Calculations on Ba2LiAgCu2As4 in P-4m2 with MS0 (remark: doubtful: it includes the strain energy of another functional's geometry) yield a mixing enthalpy with respect to P4/nmm BaAgCuAs2 and P4/nmm BaLiCuAs2 of -16.55 meV/atom.

With MS0, we obtain for Ba4Li3AgCu4As8 in I-42m (remark: doubtful: it includes the strain energy of another functional's geometry) a mixing enthalpy with respect to P4/nmm BaAgCuAs2 and P4/nmm BaLiCuAs2 of -8.272 meV/atom.